1. Ba<sub>3</sub>Sr<sub>3</sub>Zn<sub>2</sub>CdGa<sub>3</sub> [Imm2, orthorhombic], in the unit cell of Ba<sub>3</sub>Sr<sub>3</sub>Zn<sub>2</sub>CdSn<sub>3</sub>: DFT-PBEsol calculated bandgap 0.00 eV
2. InAl<sub>4</sub>P<sub>4</sub>Sb [R3m, rhombohedral], +3% equibiaxial strain in (0001): DFT-PBEsol average electron effective mass 0.37 mₑ
3. RbCaSbCl<sub>6</sub> [P312, trigonal]: DFT-HSE06 bulk modulus B<sub>0</sub> 13 GPa
4. Ti<sub>2</sub>ZnN MAX phase: MS0 formation energy per atom -1.08 eV atom⁻¹
5. NiS<sub>2</sub>O<sub>7</sub> [P-1, triclinic]: PET-OMat-S (machine-learned potential) (remark: without LO-TO splitting) highest-frequency Γ mode without LO–TO splitting 1284 cm⁻¹
6. NiGa3 [P42/mnm]: DFT-r2SCAN calculated bandgap 0.00 eV
7. La3Ni2N6 [I4/mmm]: SevenNet-l3i5 (machine-learned potential) atomic volume 13.4 Å³/atom
8. Sr<sub>2</sub>FeTaO<sub>6</sub> [P4/mmm, tetragonal], +3% equibiaxial strain in (001): LDA (VWN) net spin moment 0.37 Bohr magnetons per atom
9. LaMnSb<sub>2</sub> [P4/nmm, tetragonal]: DFT-HSE06 net spin moment 0.03 Bohr magnetons per atom
10. dinickel silicide [Fm-3m, cubic], in the unit cell of Pd<sub>2</sub>Si: optB86b-vdW (remark: without LO-TO splitting) highest-frequency Γ mode without LO–TO splitting 253 cm⁻¹
11. BaAlInPo<sub>4</sub> [P422, tetragonal]: DFT (LDA) (remark: doubtful: it includes the strain energy of another functional's geometry) total energy with respect to the I222-ordered phase 2.642 meV per atom
12. nitronium nitrate (nitrogen pentoxide) [P6<sub>3</sub>/mmc, hexagonal], pressurized to 0.5 GPa: r2SCAN+D3(BJ) (remark: doubtful) orientationally averaged effective hole mass (harmonic average) 3.095 mₑ
13. LaMn<sub>2</sub>SiGeC [P4mm, tetragonal]: r2SCAN+SOC net spin moment 0.99 Bohr magnetons per atom
14. Pt7Ge [Fm-3m]: DFT (LDA) electronic DOS in a window of about ±0.2 eV centered on the Fermi energy 1.114 states/eV per atom
15. Sc<sub>4</sub>In<sub>3</sub>N<sub>7</sub> [I4/mmm, tetragonal], -1% equibiaxial strain in (001): DFT-PBEsol orientationally averaged effective hole mass (harmonic average) 0.471 mₑ, elastic strain energy 2.991 meV per atom, average of the two in-plane principal stresses (tension taken as positive) -3.960 GPa
16. BeHg<sub>3</sub>Te<sub>3</sub>S [R3m, rhombohedral]: DFT-r2SCAN cell length a 8.755 Å, unit-cell edge length c 10.63 Å, ρ 7.240 g/cm3, average distance from each atom to its closest neighbor 2.466 Å
17. MgTiTe<sub>2</sub> [P6<sub>3</sub>/mmc, hexagonal]: DFT-r2SCAN formation energy per atom -0.74 eV atom⁻¹
18. Co<sub>7</sub>Ag [Fm-3m, cubic]: DFT-HSE06 bulk modulus B<sub>0</sub> 117 GPa
19. Mg3Sn3S2Te4 [P4mm]: HSEsol calculated bandgap 0.00 eV
20. In2Ga3Al2P7 [R3m], -1.5% uniaxial strain along [1-100]: DFT-PBEsol atomic volume 21.5 Å³/atom
21. IrCu<sub>3</sub>Al<sub>3</sub> [R3m, rhombohedral]: DFT-r2SCAN ρ 8.099 g/cm3, average distance from each atom to its closest neighbor 2.534 Å, cell length a 2.766 Å, unit-cell edge length c 43.05 Å, Ir-site bond length averaged over the 12 nearest neighbours 2.677 Å
22. AgAuS [P1, triclinic], 62% unlike-species pairs, P1 ordering: r2SCAN+D3(BJ) atomic volume 22.6 Å³/atom
23. PtIn<sub>2</sub>GeO<sub>6</sub> [R3, rhombohedral]: DFT-PBEsol calculated bandgap 0.00 eV
24. Li3Zn [Fm-3m]: DFT-r2SCAN atomic volume 16.5 Å³/atom
25. C6H16O14 [P-1], at 8 GPa: DFT-r2SCAN average electron effective mass 0.69 mₑ
26. U<sub>2</sub>BiN<sub>2</sub> [I4/mmm, tetragonal], +2.4% equibiaxial strain in (001): WC net spin moment 0.60 Bohr magnetons per atom
27. Cr7Pb [I4/mmm], on the lattice of Cr7Ga: SOGGA (remark: doubtful) electronic DOS in a window of about ±0.2 eV centered on the Fermi energy 0.743 states/eV per atom, spin polarisation in the vicinity of the Fermi level -10.46 %, largest single-site spin moment (m<sub>max</sub>) 0.776 Bohr magnetons
28. CdTiN<sub>2</sub> [Pna2<sub>1</sub>, orthorhombic], in the unit cell of ZnTiN<sub>2</sub>: DFT-PBEsol orientationally averaged effective hole mass (harmonic average) 1.459 mₑ
29. MoZn<sub>2</sub> [Cmcm, orthorhombic]: N12 atomic volume 14.5 Å³/atom
30. Ta<sub>5</sub>Ru [C2/m, monoclinic], -0.5% equibiaxial strain in (001): DFT-r2SCAN electronic DOS in a window of about ±0.2 eV centered on the Fermi energy 0.679 states/eV per atom, elastic strain energy 1.097 meV per atom, average of the two in-plane principal stresses (tension taken as positive) -1.871 GPa
31. zinc blende SiSn, +0.75% equibiaxial strain in (111): DFT-r2SCAN orientationally averaged effective hole mass (harmonic average) 0.109 mₑ, elastic strain energy 1.403 meV per atom, average of the two in-plane principal stresses (tension taken as positive) 1.094 GPa
32. KNaSr<sub>2</sub>Cl<sub>6</sub> [R3, rhombohedral]: DFT-HSE06 cell length a 7.451 Å, unit-cell edge length c 19.75 Å, ρ 2.361 g/cm3, average distance from each atom to its closest neighbor 2.894 Å, d<sub>min</sub>(Sr–first shell) 2.870 Å, d<sub>max</sub> from Sr to its first coordination shell 2.934 Å